amorphous hydrogenated silicon carbonitride (a-SiCN:H) containing 39 at.% hydrogen (Si36N22C28H54 model), reaction Si-C + NH3 → Si-NH2 + H-C of one molecule with one Si-C bond, one scissile bond (1.89 Å) chosen for a low-lying product state, attacked Si centre bound to 1 H, 1 N and 2 C, leaving-group C bound to 1 H and 3 Si at 90°, 110° and 146° to the scissile bond / PBE0-D3(BJ) on r2SCAN+rVV10 geometries (remark: barely checked against measurements; the glass is a bond-switching model; probably about 0.2 eV too low, to judge by coupled cluster on molecules) / transition-state energy relative to the gas-phase molecule and pristine glass 1.48 eV / transition-state energy above the molecule's lowest state beside the bond 1.93 eV
reaction of adsorbed RuCl2(CO)3 with adsorbed SiH3 to form adsorbed RuCl(CO)3 and SiH3Cl on Ru(0001) / harmonic transition-state theory on RPBE//rev-vdW-DF2 (remark: only an estimate, as no saddle converged; a reactant or product has no intact minimum) / lg(kf/s⁻¹) at 200 °C, site-normalised, unit coverages 1.1 / lg(kf/s⁻¹) at 300 °C, site-normalised, unit coverages 3.0 / lg(kf/s⁻¹) at 400 °C, site-normalised, unit coverages 4.3
amorphous indium-gallium oxide (3:1 In:Ga), O atom (neighbours Ga at 1.88 Å (which has 5 O), In at 2.13 Å (4 O), In at 2.15 Å (7 O); 3.18 Å from the defect) at interstitial H (charge -1; as H on metal; nearest metals In at 1.8 Å, In at 2.0 Å, Ga at 3.3 Å, Ga at 3.4 Å and Ga at 3.5 Å) / r2SCAN ΔSCF (remark: not checked against measurements; a learned potential made the glass; usually not the lowest form at this charge; includes a lasting rearrangement of the glass; without the cell's charged background, about 0.2 eV higher per unit of positive charge) / O 1s chemical shift in binding energy, referenced to the average of all O sites in the defect-free film -0.47 eV
Si(111), with one H on each top Si atom, after replacing 5.2 H per nm² by I, 1.15 nm² cell / r2SCAN+rVV10 (remark: this method missed its lab check on level shifts) / modification-induced vacuum level shift, measured against the potential deep inside the slab 0.41 eV
zinc-blende InP (F-43m), Sn on In's site, charge +1, no free-carrier scattering, 1e20 defects/cm³ / PBEsol (partly with r2SCAN force constants) + T-matrix and Boltzmann transport (remark: the same calculation in r2SCAN missed its lab check on dopants that give free carriers; the defect's scattering is probably a little low) / lattice thermal conductivity κL at 300 K including only the force-constant perturbation of the defect 41.7 W/m·K
polar orthorhombic (Pca21) HfO2 with In on 3.12% of the cation sites and Nb on 3.12% of the cation sites, stress-free, one quasi-random Hf30InNbO64 cell / GGA-PBEsol / one third of the trace of the static dielectric tensor at fixed strain 22.8 / static relative permittivity εr along the long axis a at constant strain 20.4 / static relative permittivity εr along the b axis at constant strain 25.2 / static dielectric tensor component ε33 at fixed strain, with 3 along the polar axis c 22.8
interstitial H in amorphous In-Ga-Zn oxide (In:Ga:Zn = 4:1:1), 174-atom sample no. 5 / HSE06 (relaxed in HSE06) + transition-state theory with r2SCAN prefactors (remark: a learned potential made the glass; the activation energy is too high, to judge by measurements) / effective activation energy of defect diffusion, charge state +1, 100 to 400 °C 1.30 eV / log10 of the pre-exponential factor of the diffusion coefficient in cm²/s, q = +1, from 100 to 400 °C -2.2
β-Si3N4, P_{Si}-P_{Si} associate, charge +1, spin 1/2, about C1 symmetry, nucleus: P with 4 N at 1.68 to 2.08 Å, part of the defect and with the most spin / r2SCAN on HSE06 geometries (remark: this charge is never the stable one) / spin-up minus spin-down electron count in the atom's Voronoi cell 0.442 electrons
the gas-phase dissociative ionization e⁻ + IrH(CO)4 → IrH(CO)3⁺ + CO + 2 e⁻ / PBE0-D3(BJ)//ωB97X-D3(BJ) (remark: not checked against measurements) / thermochemical threshold Eth(0 K) 9.94 eV
zinc blende AlN with Zn on 6.25% of the cation sites and compensating vacancies on 2.08% of the N sites, stress-free, one quasi-random Al45Zn3N47 cell / GGA-PBEsol (remark: not checked against measurements) / energy difference from the wurtzite phase, E − E_wurtzite 25.2 meV per formula unit
isolated slab with 8 metal-atom layers built from bulk ferroelectric Pca21 HfO2 in the (101) orientation, polar along c, each face carrying 3 × 2 F in place of 3 O per 36 Å² / one-shot HSE06 on r2SCAN+rVV10 orbitals and geometries (remark: not checked against measurements) / bulk energy of the parent phase with respect to monoclinic P21/c bulk 71.9 meV per cation
zincblende AlN with 8.33% B cation substitution, unstressed, disorder represented by a single Al44B4N48 quasirandom cell / HSE06 on r2SCAN+rVV10 geometries (remark: not checked against measurements) / energy difference from the wurtzite phase, E − E_wurtzite 42.9 meV per formula unit
fcc Al(111) with an ordered (1×1) O monolayer, (1×1) slab / r2SCAN + Boltzmann transport (remark: this method missed its lab check; the layer's order was imposed; the layer has no moiré or disorder to scatter from) / diffuse scattering fraction 1 - p (0 for specular scattering) 0.722 / dρ/d(1/t) per surface in the thick-film limit 6.84 μΩ cm nm
RuAl (Pm-3m), Ru_Al–V_Al defect complex / RPBE (remark: not checked against measurements; its lowest form is Ru vacancy plus 2 × Ru on Al's site; uses lower magnetic states in which it wasn't relaxed) / complex binding energy (Ru vacancy and 2 × Ru on Al's site, energy released on pairing) 0.70 eV
clean TiN(100), reaction [C4H10N]* + Ru(tmm)(CO)3 → [C4H10N]Ru(tmm)(CO)2* + CO (Ru(tmm)(CO)3 = tricarbonyl(trimethylenemethane)ruthenium) at a full inhibitor layer of butylamine (bound by BuNH2 → C4H10N* + ½ H2; 5.6 per nm²), less one molecule per cell,, lateral cell area: 1.78 nm² / r2SCAN+rVV10 (remark: not checked against measurements; a higher saddle may lie on the way; a spectator ligand has slipped on or left its metal; an unconfirmed saddle; its electronic state is in doubt) / activation barrier from the adsorbed state 2.37 eV
decomposition of surface-bound CH2CH(CH2)OH to surface-bound CH2C(CH2)OH and hydrogen adatom on Ir(111) / harmonic transition-state theory on optB88-vdW//rev-vdW-DF2 (remark: the same calculation in rev-vdW-DF2 missed its lab check on barriers) / decadic logarithm of the forward rate coefficient in s⁻¹ at 200 °C 8.4 / decadic logarithm of the forward rate coefficient in s⁻¹ at 300 °C 9.4 / decadic logarithm of the forward rate coefficient in s⁻¹ at 400 °C 10.0 / log₁₀(k_−1/s⁻¹), reverse step, per site with θ = 1 for each reacting adsorbate, T = 300 °C 5.7